DFT results

Compound & Case & Theory & Remark & Result \\
\hline
the reaction cyclo[C(CH2CH3)CH2CH2CH2CH]* → cyclo[C(CH2CH3)CH2CH2CHCH]* + H* on Ni/Si-terminated NiSi(111) & - & harmonic transition-state theory on r2SCAN+rVV10//rev-vdW-DF2 & the same calculation in rev-vdW-DF2 missed its lab check on barriers & decadic logarithm of the forward rate coefficient in s⁻¹ at 200 °C 1.3; decadic logarithm of the forward rate coefficient in s⁻¹ at 300 °C 3.5; decadic logarithm of the forward rate coefficient in s⁻¹ at 400 °C 5.0; common logarithm of the rate constant of the back reaction in s⁻¹ per site, at 300 °C and unit coverages -4.3; log10 of the reaction probability per gas-surface collision at 300 °C -0.2 \\
N atom transfer from adsorbed HCN to the Si-terminated (112) surface of tetragonal WSi2, leaving CH* & - & harmonic transition-state theory on rev-vdW-DF2 & this method missed its lab check on barriers; the surface itself rearranges & decadic logarithm of the forward rate coefficient in s⁻¹ at 200 °C 3.6; decadic logarithm of the forward rate coefficient in s⁻¹ at 300 °C 5.3; decadic logarithm of the forward rate coefficient in s⁻¹ at 400 °C 6.5; common logarithm of the rate constant of the back reaction in s⁻¹ per site, at 300 °C and unit coverages -3.6; log10 of the reaction probability per gas-surface collision at 300 °C 0.0 \\
the reaction SiBrI2* → SiI2* + Br* on Si-terminated NbSi2(10-12) & - & harmonic transition-state theory on RPBE//rev-vdW-DF2 & - & decadic logarithm of the forward rate coefficient in s⁻¹ at 200 °C 9.4; decadic logarithm of the forward rate coefficient in s⁻¹ at 300 °C 9.9; decadic logarithm of the forward rate coefficient in s⁻¹ at 400 °C 10.3 \\
CH3C(CH2)CC(CH2)CH3 + O → CH3C(CH)CC(CH2)CH3 + OH reaction with all species adsorbed on Ru(10-11) & - & harmonic transition-state theory on optB88-vdW//rev-vdW-DF2 & the same calculation in rev-vdW-DF2 missed its lab check on barriers & log10 of the site-normalized forward rate constant in s⁻¹ at unit coverages, 200 °C 1.8; log10 of the site-normalized forward rate constant in s⁻¹ at unit coverages, 300 °C 3.8; log10 of the site-normalized forward rate constant in s⁻¹ at unit coverages, 400 °C 5.3; common logarithm of the rate constant of the back reaction in s⁻¹ per site, at 300 °C and unit coverages 5.6 \\
AlBrCl(ads) → AlBr(ads) + Cl(ads) on Al-terminated γ-TiAl(110) & - & harmonic transition-state theory on rev-vdW-DF2 & this method missed its lab check on barriers & decadic logarithm of the forward rate coefficient in s⁻¹ at 200 °C 9.0; decadic logarithm of the forward rate coefficient in s⁻¹ at 300 °C 9.6; decadic logarithm of the forward rate coefficient in s⁻¹ at 400 °C 10.1; common logarithm of the rate constant of the back reaction in s⁻¹ per site, at 300 °C and unit coverages 11.7 \\
the reaction CH3NH* → CH3* + NH* on Al-terminated θ-CuAl2(001) & - & harmonic transition-state theory on rev-vdW-DF2 & this method missed its lab check on barriers & decadic logarithm of the forward rate coefficient in s⁻¹ at 200 °C -4.2; decadic logarithm of the forward rate coefficient in s⁻¹ at 300 °C -1.0; decadic logarithm of the forward rate coefficient in s⁻¹ at 400 °C 1.3; common logarithm of the rate constant of the back reaction in s⁻¹ per site, at 300 °C and unit coverages -10.5 \\
NHN* decomposition to NH* + N* on the N termination of ε-TaN(10-11) & - & harmonic transition-state theory on RPBE//rev-vdW-DF2 & - & decadic logarithm of the forward rate coefficient in s⁻¹ at 200 °C 5.2; decadic logarithm of the forward rate coefficient in s⁻¹ at 300 °C 6.6; decadic logarithm of the forward rate coefficient in s⁻¹ at 400 °C 7.6; common logarithm of the rate constant of the back reaction in s⁻¹ per site, at 300 °C and unit coverages -10.4 \\
the reaction Mo(C6H6)2* → Mo(cyclo[CCHCHCHCHCH])(C6H6)* + H* on Mo(110) precovered with 4.6 O per nm² & 1.75 nm² cell & harmonic transition-state theory on rev-vdW-DF2 & this method missed its lab check on clean surfaces' barriers; may be too fast, as any rise to the separated fragments isn't counted & decadic logarithm of the forward rate coefficient in s⁻¹ at 200 °C 7.0; decadic logarithm of the forward rate coefficient in s⁻¹ at 300 °C 8.1; decadic logarithm of the forward rate coefficient in s⁻¹ at 400 °C 8.9 \\
the reaction CH2C(CH)CCH* → CH2C(C)CCH* + H* on Ru/Si-terminated CsCl-type RuSi(110) & - & harmonic transition-state theory on RPBE//rev-vdW-DF2 & the surface itself rearranges & decadic logarithm of the forward rate coefficient in s⁻¹ at 200 °C 2.4; decadic logarithm of the forward rate coefficient in s⁻¹ at 300 °C 4.3; decadic logarithm of the forward rate coefficient in s⁻¹ at 400 °C 5.7; common logarithm of the rate constant of the back reaction in s⁻¹ per site, at 300 °C and unit coverages 8.8 \\
the reaction HCHO* → HCO* + H* on Si-terminated PtSi(011) (axes b < a < c) & - & harmonic transition-state theory on RPBE//rev-vdW-DF2 & - & decadic logarithm of the forward rate coefficient in s⁻¹ at 200 °C -2.1; decadic logarithm of the forward rate coefficient in s⁻¹ at 300 °C 0.5; decadic logarithm of the forward rate coefficient in s⁻¹ at 400 °C 2.4; common logarithm of the rate constant of the back reaction in s⁻¹ per site, at 300 °C and unit coverages 4.9; log10 of the reaction probability per gas-surface collision at 300 °C -4.3 \\
the reaction HCO* → CO* + H* on Al/Rh-terminated RhAl(110) & - & harmonic transition-state theory on rev-vdW-DF2 & this method missed its lab check on barriers & decadic logarithm of the forward rate coefficient in s⁻¹ at 200 °C 7.3; decadic logarithm of the forward rate coefficient in s⁻¹ at 300 °C 8.3; decadic logarithm of the forward rate coefficient in s⁻¹ at 400 °C 9.0; common logarithm of the rate constant of the back reaction in s⁻¹ per site, at 300 °C and unit coverages -2.4 \\
dissociation of adsorbed SiHI into SiH* and I* on Si-terminated C54 TiSi2(111) & - & harmonic transition-state theory on rev-vdW-DF2 & this method missed its lab check on barriers & decadic logarithm of the forward rate coefficient in s⁻¹ at 200 °C 8.6; decadic logarithm of the forward rate coefficient in s⁻¹ at 300 °C 9.3; decadic logarithm of the forward rate coefficient in s⁻¹ at 400 °C 9.8; common logarithm of the rate constant of the back reaction in s⁻¹ per site, at 300 °C and unit coverages 8.3 \\
reaction Mo(N(CH3)2)2(NH2)* → Mo(N(CH3)2)2(NH)* + H* on Mo/N-terminated β-Mo2N(001) & - & harmonic transition-state theory on rev-vdW-DF2 & this method missed its lab check on barriers & decadic logarithm of the forward rate coefficient in s⁻¹ at 200 °C 2.6; decadic logarithm of the forward rate coefficient in s⁻¹ at 300 °C 4.3; decadic logarithm of the forward rate coefficient in s⁻¹ at 400 °C 5.5; common logarithm of the rate constant of the back reaction in s⁻¹ per site, at 300 °C and unit coverages 2.2 \\
transfer of one hydrogen atom from AlH(CH3)2* to the surface, leaving Al(CH3)2*, on NiAl(110) (Al/Ni-terminated, 8.5 preadsorbed CO/nm²) & 0.94 nm² cell & harmonic transition-state theory on optB88-vdW//rev-vdW-DF2 & the same calculation in rev-vdW-DF2 missed its lab check on clean surfaces' barriers & decadic logarithm of the forward rate coefficient in s⁻¹ at 200 °C 9.6; decadic logarithm of the forward rate coefficient in s⁻¹ at 300 °C 10.1; decadic logarithm of the forward rate coefficient in s⁻¹ at 400 °C 10.4 \\
reaction Al(N(CH3)2)(EtCp)* → Al(N(CH3)2)* + (EtCp)* on Al/Ir-terminated IrAl(110) & - & harmonic transition-state theory on RPBE//rev-vdW-DF2 & - & decadic logarithm of the forward rate coefficient in s⁻¹ at 200 °C 9.3; decadic logarithm of the forward rate coefficient in s⁻¹ at 300 °C 10.0; decadic logarithm of the forward rate coefficient in s⁻¹ at 400 °C 10.5; common logarithm of the rate constant of the back reaction in s⁻¹ per site, at 300 °C and unit coverages 6.2 \\
CH3N(CH2)CCHN(CH2)CH2* → CH3N(CH)CCHN(CH2)CH2* + H* step on the Ni-terminated δ-Ni2Si(100) slab (axes b < a < c) & - & harmonic transition-state theory on optB88-vdW//rev-vdW-DF2 & the same calculation in rev-vdW-DF2 missed its lab check on barriers & decadic logarithm of the forward rate coefficient in s⁻¹ at 200 °C 7.3; decadic logarithm of the forward rate coefficient in s⁻¹ at 300 °C 8.3; decadic logarithm of the forward rate coefficient in s⁻¹ at 400 °C 8.9; common logarithm of the rate constant of the back reaction in s⁻¹ per site, at 300 °C and unit coverages 10.0 \\